Computed values

We ran optB88-vdW//rev-vdW-DF2 on SiH2I2* → SiHI2* + H* on Si-terminated IrSi(011) (b < a < c) with 19.1 Ir nm⁻² preadsorbed (1.57 nm² cell) (remark: the same calculation in rev-vdW-DF2 missed its lab check on clean surfaces' barriers; the saddle has no imaginary mode on a rigid slab; the surface itself rearranges; the clean surface's value is doubtful) and found that its coverage-induced shift of the transition-state energy from its clean-surface value, both relative to the gas phase is -0.61 eV.
When the step H2O2* + O* → OOH* + OH* on Mo(110) with a preadsorbed O coverage of 10.7 nm⁻² (1.12 nm² cell) is calculated with optB88-vdW//rev-vdW-DF2 (remark: the same calculation in rev-vdW-DF2 missed its lab check on clean surfaces' barriers; the layer has a lower arrangement that the search missed; the layer rearranges into a higher form than its reference, and a lower one may exist; only an estimate, as no saddle converged; the clean surface's value is doubtful), the coverage-induced shift of the transition-state energy from its clean-surface value, both relative to the gas phase is 0.67 eV.
When the dissociation of adsorbed Ni(CH2CHCH2)2 into adsorbed Ni(CH2CHCH2)(CH2CHCH) and H on CH3-precovered Ni/Si-terminated NiSi(111) (5.2 CH3/nm²) (1.16 nm² cell) is calculated with optB88-vdW//rev-vdW-DF2 (remark: the same calculation in rev-vdW-DF2 missed its lab check on clean surfaces' barriers; the surface itself rearranges; the layer rearranges into a higher form than its reference, and a lower one may exist; it binds differently on the clean surface), the coverage-induced shift of the transition-state energy from its clean-surface value, both relative to the gas phase is 3.01 eV.
We ran optB88-vdW//rev-vdW-DF2 on the elementary step CH3OH(ad) → CH3O(ad) + H(ad) on acac-modified Rh(211) (ligand density 1.7 nm⁻²) (1.78 nm² cell, acac: acetylacetonate) (remark: the same calculation in rev-vdW-DF2 missed its lab check on clean surfaces' barriers; the barrier may be too high, as the path starts above the reactants' lowest state; the clean surface's cell may differ in width) and found that its coverage-induced shift of the transition-state energy from its clean-surface value, both relative to the gas phase is 0.04 eV.
We ran RPBE//rev-vdW-DF2 on the reaction HCOOH* → HCOO* + H* on Ir(111) precovered with 2.5 Me-amd per nm² (1.61 nm² cell, Me-amd: N,N'-dimethylacetamidinate) (remark: the barrier may be too high, as the path starts above the reactants' lowest state; it binds differently on the clean surface; the clean surface's cell may differ in width) and found that its coverage-induced shift of the transition-state energy from its clean-surface value, both relative to the gas phase is 0.13 eV.
When SiH2Cl2* → SiH2Cl* + Cl* on Co/Si-terminated CoSi(100) with 3.2 Me-amd per nm² (1.56 nm² cell, Me-amd: N,N'-dimethylacetamidinate) is calculated with r²SCAN+rVV10//rev-vdW-DF2 (remark: the same calculation in rev-vdW-DF2 missed its lab check on clean surfaces' barriers; the layer has a lower arrangement that the search missed; the slab's lower magnetic state isn't used; it binds differently on the clean surface; the clean surface's cell may differ in width), the coverage-induced shift of the transition-state energy from its clean-surface value, both relative to the gas phase is 1.15 eV.
When F elimination from adsorbed RhF6 to adsorbed RhF5 on Si-terminated RhSi(011) (MnP-type, lattice axes b < a < c) carrying 12.6 H/nm² (1.58 nm² cell) is calculated with rev-vdW-DF2 (remark: this method missed its lab check on clean surfaces' barriers), the coverage-induced shift of the transition-state energy from its clean-surface value, both relative to the gas phase is 0.92 eV.
We ran optB88-vdW//rev-vdW-DF2 on the reaction Cu(dmap)2* → Cu(dmap)* + dmap* on Al-terminated θ-CuAl2(001) precovered with 3.8 CH3 per nm² (1.83 nm² cell, dmap: 1-dimethylamino-2-propoxide) (remark: the same calculation in rev-vdW-DF2 missed its lab check on clean surfaces' barriers; the saddle has no imaginary mode on a rigid slab; the surface itself rearranges; the layer rearranges into a higher form than its reference, and a lower one may exist; the search may have missed a lower arrangement of the layer; the clean surface was searched harder than the layer; the clean surface's value is doubtful) and found that its coverage-induced shift of the transition-state energy from its clean-surface value, both relative to the gas phase is 0.03 eV.
When SiH2Cl2(ads) → SiHCl2(ads) + H(ads) on TaSi2(10-12) (Si termination, Cl precoverage 9.2 nm⁻²) (1.53 nm² cell) is calculated with rev-vdW-DF2 (remark: this method missed its lab check on clean surfaces' barriers; the layer has a lower arrangement that the search missed; the barrier may be too high, as the path starts above the reactants' lowest state; the surface itself rearranges; counts from the reactant's rearranged layer; the top may be too high, as its layer is in a higher form than the reactant's; may include a further rebuilding of the surface; the layer is metastable; it binds differently on the clean surface), the coverage-induced shift of the transition-state energy from its clean-surface value, both relative to the gas phase is 2.96 eV.
When dissociation of adsorbed SiH2I2 into SiH2I* and I* on Si-terminated MoSi2(112) (tetragonal phase) bearing 2.4 (CH3)3CN per nm² (1.65 nm² cell) is calculated with rev-vdW-DF2 (remark: this method missed its lab check on clean surfaces' barriers; the clean surface's cell may differ in width), the coverage-induced shift of the transition-state energy from its clean-surface value, both relative to the gas phase is 0.51 eV.
We ran RPBE//rev-vdW-DF2 on the reaction NiCp(NO)* → Ni(cyclo[CCHCHCHCH])(NO)* + H* on Ni-terminated δ-Ni2Si(100) (axes b < a < c) precovered with 13.4 Si per nm² (1.05 nm² cell) (remark: the surface itself rearranges; it binds differently on the clean surface) and found that its coverage-induced shift of the transition-state energy from its clean-surface value, both relative to the gas phase is 0.78 eV.
When CH3OH* dissociation to CH3* + OH* on Ru(10-15) with 0.6 p-cymene/nm² preadsorbed (1.69 nm² cell, cymene: p-cymene) is calculated with optB88-vdW//rev-vdW-DF2 (remark: the same calculation in rev-vdW-DF2 missed its lab check on clean surfaces' barriers; the search may have missed a lower arrangement of the layer; the clean surface was searched harder than the layer; the clean surface's cell may differ in width), the coverage-induced shift of the transition-state energy from its clean-surface value, both relative to the gas phase is 0.35 eV.
When the reaction Al(CH3)2Cl* → Al(CH3)Cl* + CH3* on Al/Ni-terminated NiAl(110) precovered with 1.2 iPr-amd per nm² (1.64 nm² cell, iPr-amd: N,N'-diisopropylacetamidinate) is calculated with RPBE//rev-vdW-DF2 (remark: the barrier may be too high, as the path starts above the reactants' lowest state; the saddle has no imaginary mode on a rigid slab; the clean surface's cell may differ in width), the coverage-induced shift of the transition-state energy from its clean-surface value, both relative to the gas phase is 1.39 eV.
When H transfer to the surface (Si3H8* → SiH3SiHSiH3* + H*) on the Si-terminated (112) slab of tetragonal WSi2 with a preadsorbed O layer of 12.9 atoms nm⁻² (1.24 nm² cell) is calculated with optB88-vdW//rev-vdW-DF2 (remark: the same calculation in rev-vdW-DF2 missed its lab check on clean surfaces' barriers; the surface itself rearranges; may include a further rebuilding of the surface; it binds differently on the clean surface), the coverage-induced shift of the transition-state energy from its clean-surface value, both relative to the gas phase is 0.59 eV.
We ran optB88-vdW//rev-vdW-DF2 on the reaction AlH3(N(CH3)3)* → AlH3* + N(CH3)3* on Al/Co-terminated CoAl(110) precovered with 14.3 Al per nm² (0.91 nm² cell) (remark: the same calculation in rev-vdW-DF2 missed its lab check on clean surfaces' barriers; the clean surface was searched harder than the layer) and found that its coverage-induced shift of the transition-state energy from its clean-surface value, both relative to the gas phase is 1.49 eV.
We ran optB88-vdW//rev-vdW-DF2 on the reaction PtCl2(CO)2* → PtCl2(CO)* + CO* on Si-terminated PtSi(011) (axes b < a < c) precovered with 5.7 Cl per nm² (1.58 nm² cell) (remark: the same calculation in rev-vdW-DF2 missed its lab check on clean surfaces' barriers; the saddle has no imaginary mode on a rigid slab; the surface itself rearranges; the layer rearranges into a higher form than its reference, and a lower one may exist; it binds differently on the clean surface; the clean surface's value is doubtful) and found that its coverage-induced shift of the transition-state energy from its clean-surface value, both relative to the gas phase is 2.27 eV.